Crystal; Symmetry; Case; Method; Result
Cu3Ni; C2/m; -; DFT-HSE06; density of states within about 0.4 eV of the Fermi level 0.236 states/eV per atom
cobalt distannide; I4/mcm; Nb-for-Sn substitution (Nb_Sn), 6.25% Nb; TM; density of states within about 0.4 eV of the Fermi level 0.570 states/eV per atom
O5PPdSr; C2/c; neutral O vacancy (V_O) (site 3 of 3), 32-atom cell; DFT (LDA); density of states within about 0.4 eV of the Fermi level 0.315 states/eV per atom
Mg2NSr6; Fm-3m; neutral Sr-on-Mg antisite (Sr_Mg), 36-atom cell; r2SCAN+SOC; density of states within about 0.4 eV of the Fermi level 0.890 states/eV per atom
Ag4Ca2Ga3Zn; C222; In-for-Ga substitution (In_Ga) (4-fold site), 1 in 9; DFT (LDA); density of states within about 0.4 eV of the Fermi level 0.469 states/eV per atom
ZnC; P63/mmc; Ga substituting for Zn, 25% Ga; OFR2; density of states within about 0.4 eV of the Fermi level 0.156 states/eV per atom
As2MgPd7Te2; I4/mmm; neutral As-on-Pd antisite (As_Pd) (12-fold site), 24-atom cell; DFT-r2SCAN; density of states within about 0.4 eV of the Fermi level 0.380 states/eV per atom
As2HfSb2Zr3; P3m1; -; DFT-PBEsol; density of states within about 0.4 eV of the Fermi level 0.306 states/eV per atom
Mg3Ta2TiOs6; Cmmm; -; r2SCAN+SOC; "density of states within about 0.4 eV of the Fermi level 0.700 states/eV per atom; energy of mixing from MgTaOs2 and MgTiOs2 in the P4/mmm structure -3.970 meV/atom"
Mn3NbTi2; P4/mmm; -; DFT-PBEsol; "density of states within about 0.4 eV of the Fermi level 0.958 states/eV per atom; spin polarisation near the Fermi level -1.84 %; largest spin moment on one atom 0.084 μB"
Cu3Ge4La2Pd; P-4m2; neutral Cu vacancy (V_Cu) (5-fold site), 30-atom cell; SOGGA; density of states within about 0.4 eV of the Fermi level 0.467 states/eV per atom
As2B3InP2; Amm2; Te-for-As substitution (Te_As), 1 in 18; DFT-PBEsol; density of states within about 0.4 eV of the Fermi level 0.134 states/eV per atom